DFT results

The (10-10) surface of Mn2Co4AlSn (R-3m) was studied in r2SCAN, where its E_surf equals 2.22 J m⁻².
The (001) surface plane of Ag2ZnSnS4 (No. 121) was studied in r2SCAN+rVV10 (remark: may be polar), where its E_surf equals 1.29 J m⁻².
The (11-21) surface plane of PbSn2O6 (No. 150) was studied in r2SCAN, where its E_surf equals 1.24 J m⁻².
Within r2SCAN, the (010) surface plane of CoAs2 (No. 14) (spin polarization neglected) is found to have an E_surf of 1.36 J m⁻².
Within r2SCAN+rVV10, the (001) surface plane of CaC2-type BaO2 is found to have an E_surf of 0.49 J m⁻².
The (001) surface plane of AgGeSbSe3 (No. 9) was studied in r2SCAN, where its E_surf equals 0.25 J m⁻².
The (101) surface plane of Y2ReO5 (No. 87) was studied in r2SCAN, where its E_surf equals 0.95 J m⁻².
Within r2SCAN+U, the (-213) surface plane of Cu3Ta7O19 (No. 2) (remark: perhaps lowered by a distortion) is found to have an E_surf of 1.18 J m⁻².